Simulation summary

According to r²SCAN, alpha-Cl2Hg3S2 has a mass per unit volume of 6.60 g/cm³, an energy relative to competing phases of -64 meV/atom and a cohesive energy of the solid of 1.96 eV per atom. Measurements on Cl2Hg3S2 (I213) find a density of 6.827 g/cm³ (corderoite, from X-ray cell). According to the study of a defect (r²SCAN+rVV10, against HSE06's band edges, with one trapped carrier's self-interaction removed), Na on Ca's site in Ca3Bi2Cl12 [P312] has an energy of formation of the defect with the Fermi energy at the gap centre, in the growth limit that favours it of -0.33 eV. At the r²SCAN level, the AlAu2Zr (211) surface [Fm-3m, cubic] shows a surface energy per unit area of 1.3 J/m^2. At the PET-MAD, on structures that it relaxed and DFT didn't level, the OsSiTh (101) surface [Pnma, orthorhombic] (remark: on (101), with the saddle 0.30 eV below the gas) shows an energy barrier for dissociating gaseous N2 on the surface from a machine learning force field (MLFF), with structures optimised by the same model of 0.00 eV. According to r²SCAN+rVV10, ILa2Ni2 [P63/mmc, hexagonal] has a magnetization M of 0.0 μB/atom. At the HSE level, Tl2BeSiO4 [R3] shows a computed VBM–CBM gap of 3.9 eV. According to HSE, LuNaO2 [P63/mmc, hexagonal] has a computed VBM–CBM gap of 5.3 eV. According to r²SCAN, NpBi2 [Cmce] has an average volume per atom of 32 Å^3/atom.